First-principles data

amorphous InGaZnO4 of low density (4.75 g/cm³), O atom (bonded to 2 Ga and 1 Zn at 1.83 to 1.99 Å), defect-free, quenched sample 3 by r2SCAN (remark: such values missed their lab check; a learned potential made the glass) => quadrupole coupling C_Q of ¹⁷O 5.29 MHz, field-gradient asymmetry η 0.19